Calculated properties

crystal  space group  theory  mean atomic volume [A^3/atom]
NaSr₅Ca₂MnMo₇O₃₂  P2  r2SCAN+rVV10  13.8
Ti2Co2Au2Al  I4/mmm  DFT (r2SCAN)  14.5
TiIrVO6  P-421m  DFT (r2SCAN)  10.3
Tl₂Zr₄N₃  R3̄m  DFT (r2SCAN)  16.2